First-principles data

La3 O6 Y1(21-31) (space group R-3) was studied in r²SCAN, where its γ_surf equals 1.04 J/m^2. Ba1 Cu1 Sn2(100) (space group Cmcm) was studied in r²SCAN, where its γ_surf equals 0.69 J/m^2. Pd3 Sb3 Sr2(107) (space group Immm) was studied in r²SCAN, where its γ_surf equals 0.75 J/m^2. Within r²SCAN, B4 Ca2 Pt1 Rh4(011) (space group Fmmm) is found to have a γ_surf of 1.89 J/m^2. Within r²SCAN, the (100) surface of Fe4Ir (space group I4/m) is found to have a γ_surf of 2.55 J/m^2. Within r²SCAN, Ag1 Na1 Pd2(112) (space group I4/mmm) is found to have a γ_surf of 0.97 J/m^2. Al2 Mo3 Nb3(0001) (space group R32) was studied in r²SCAN, where its γ_surf equals 2.63 J/m^2. Within r²SCAN+rVV10, the (111) surface of AlSbI6 (space group C2/m) is found to have a γ_surf of 0.14 J/m^2. Within r²SCAN+rVV10, the (10-14) surface of Pd4H3 (space group R-3m) is found to have a γ_surf of 1.15 J/m^2. Ru2 Sc7 Te2(011) (space group Imm2) was studied in r²SCAN, where its γ_surf equals 0.83 J/m^2. Within r²SCAN, the (011) surface of Sr2ZnUO6 (space group P21/c) is found to have a γ_surf of 0.86 J/m^2. Ga1 N1 O1 Zn1(010) (space group Pca21) was studied in r²SCAN, where its γ_surf equals 1.09 J/m^2.